Simulation summary

formula & symmetry & theory & result \\
\hline
La4SbSe2S & Imma & r2SCAN+rVV10 & N(E$_{F}$) 0.51 per eV per atom \\
Mn$_{5}$FeP$_{6}$O$_{24}$ & #1 & r2SCAN+U & conduction-band effective mass at 3° from [1$\bar{1}$0] 0.75 mₑ; conduction-band effective mass at 3° from [110] 0.95 mₑ \\